## Fm-3m Xe(111)/P6_3/mmc MoSe2(0001) junction
r2SCAN+rVV10 results
work of separation: 0.165 J/m²
shortest distance across: 3.95 Å
interface dipole: -0.0986 eV

## Cmcm YSi(001)/Fm-3m VN(100) junction, coincidence cell 2
r2SCAN+rVV10 results
work of separation: 1.53 J/m²
shortest distance across: 2.32 Å
contact potential: -0.548 eV

## P21/c La2Si2O7(011) on Pbcn CaNb2O6(110)
r2SCAN+rVV10 results
work of separation: 1.25 J/m²
shortest distance across: 1.99 Å
interface dipole: -2.01 eV

## Fm-3m Al(100)/R-3m KPrS2(10-14) junction, coincidence cell 2
r2SCAN+rVV10 results
remark: this method failed a lab check: work of separation
work of separation: 0.588 J/m²

## R-3m Bi(0001) on R-3m KSmS2(10-11)
r2SCAN+rVV10 results
remark: this method failed a lab check: work of separation
work of separation: 0.276 J/m²

## Cmce Ga(111)/Pm-3m Ti3InN(110) junction
r2SCAN+rVV10 results
work of separation: 3.90 J/m²
shortest distance across: 2.69 Å
contact potential: 0.886 eV

## Fddd TiSi2(111)/Pnma TiSi(210) junction, coincidence cell 2
r2SCAN+rVV10 results
work of separation: 2.76 J/m²
shortest distance across: 2.40 Å
contact potential: 0.0839 eV

## Re(0001) bonded to HfN(001)
r2SCAN+rVV10 results
work of separation: 3.53 J/m²
work of adhesion (at most twice the metal's surface energy): 3.53 J/m²
contact angle: 84.1 degrees
spacing: 2.39 Å

## Fm-3m Cu(100)/P6/mmm Li3N(10-10) junction, coincidence cell 2
r2SCAN+rVV10 results
remark: this method failed a lab check: work of separation
work of separation: 0.967 J/m²

## P6_422 TaSi2(0001)/Fm-3m Al(111) junction
r2SCAN+rVV10 results
work of separation: 3.40 J/m²
shortest distance across: 2.69 Å
contact potential: 0.240 eV

## bilayer of ZrSiTe
r2SCAN+rVV10 results
remark: this method failed a lab check: work of separation
work of separation: 0.456 J/m²

## Cmcm ZrSi2(021) on Pm-3m KMgF3(110), fit 2
r2SCAN+rVV10 results
remark: this method failed a lab check: work of separation
work of separation: 0.468 J/m²

## Pm-3m Ti3InN(100) on Fm-3m GeTe(100)
r2SCAN+rVV10 results
remark: this method failed a lab check: work of separation
work of separation: 1.94 J/m²

## P4/mmm MnPt(001)/P6_3/mmc Ru(10-10) junction, coincidence cell 3
r2SCAN+rVV10 results
work of separation: 4.68 J/m²
shortest distance across: 2.54 Å
contact potential: -0.200 eV

## Fm-3m HfB12(111)/P6_3/mmc Ti(0001) junction
r2SCAN+rVV10 results
work of separation: 8.73 J/m²
shortest distance across: 2.31 Å
contact potential: 1.31 eV

## I4/mmm Pt2Si(112)/R-3m Ba3P2O8(01-15) junction
r2SCAN+rVV10 results
remark: this method failed a lab check: work of separation
work of separation: 0.765 J/m²

## Pm-3m ZrIr3(100)/Pm-3m BaNbO3(100) junction
r2SCAN+rVV10 results
work of separation: 3.76 J/m²
shortest distance across: 2.13 Å
contact potential: 2.66 eV

## Fm-3m Pd(111)/Cmc2_1 MoP2(010) junction
r2SCAN+rVV10 results
work of separation: 3.07 J/m²
shortest distance across: 2.17 Å
contact potential: 0.471 eV

## Pnma Ni2Ge(001)/Imm2 Cu2GeTe3(010) junction, coincidence cell 2
r2SCAN+rVV10 results
work of separation: 1.76 J/m²
shortest distance across: 2.43 Å
contact potential: 0.0393 eV

## F-43m GaN(100)/Fd-3m Si(111) junction, coincidence cell 4
r2SCAN+rVV10 results
work of separation: 4.04 J/m²
shortest distance across: 1.70 Å
interface dipole: 2.36 eV

## Pbam PbZrO3(100)/F-43m HoAuSn(110) junction
r2SCAN+rVV10 results
work of separation: 1.10 J/m²
shortest distance across: 2.06 Å
interface dipole: -0.631 eV

## P6/mmm YSi2(10-11)/P-3m1 CaMg2As2(0001) junction
r2SCAN+rVV10 results
remark: this method failed a lab check: work of separation
work of separation: 0.950 J/m²

## Cmcm V2B3(010)/Fm-3m TiC(100) junction
r2SCAN+rVV10 results
work of separation: 5.95 J/m²
shortest distance across: 1.95 Å
contact potential: -0.510 eV

## I4_1/amd Sn(100)/Fd-3m TiW(110) [bcc (110)] junction
r2SCAN+rVV10 results
work of separation: 3.00 J/m²
shortest distance across: 2.83 Å
contact potential: -0.501 eV